{"compound": "tetragonal Cu2ZnCl4", "space_group": "P-42m", "method": "PET-OMat-S+D3(BJ) (machine-learned potential)", "enthalpy of formation [eV atom⁻¹]": -0.88}